Computed values

## NdCu2Ga2 (I4/mmm)
r2SCAN results
electrical resistivity at 300 K: 21.6 μΩ cm

## ZrN (R-3m)
r2SCAN results
electrical resistivity at 300 K: 31.6 μΩ cm
measured: ZrN (fcc, Fm-3m): resistivity 21 μΩ cm

## Sc5O6 (C2/m)
r2SCAN results
electrical resistivity at 300 K: 32.3 μΩ cm

## Mg2Ni9Ge8 (No. 162)
r2SCAN results
electrical resistivity at 300 K: 24.3 μΩ cm

## Ni3InGa2 (No. 191)
r2SCAN results
electrical resistivity at 300 K: 8.9 μΩ cm

## Hf2SiAsTe2 (No. 115)
r2SCAN results
electrical resistivity at 300 K: 16.4 μΩ cm

## TiVRe2 (No. 225)
PBEsol results
electrical resistivity at 300 K: 6.2 μΩ cm

## MgIr2Sn2 (No. 59)
PBEsol results
electrical resistivity at 300 K: 24.2 μΩ cm

## Ti3MoC3 (No. 63)
r2SCAN results
electrical resistivity at 300 K: 39.8 μΩ cm

## Hf3Be4C5 (R-3m)
r2SCAN results
electrical resistivity at 300 K: 18.4 μΩ cm

## B2 NiAl (Pm-3m)
PBEsol results
electrical resistivity at 300 K: 5.5 μΩ cm
measured: resistivity 22 μΩ cm (cubic)

## pyrite-type palladium diarsenide
r2SCAN results
electrical resistivity at 300 K: 25.0 μΩ cm

## SrGaSn (P3m1)
r2SCAN results
electrical resistivity at 300 K: 79.5 μΩ cm

## Pt3Ga2 (No. 148)
r2SCAN results
electrical resistivity at 300 K: 22.2 μΩ cm

## Ti2B2C (P63/mmc)
r2SCAN results
electrical resistivity at 300 K: 8.8 μΩ cm

## Pt5Ge2 (No. 15)
r2SCAN results
electrical resistivity at 300 K: 42.9 μΩ cm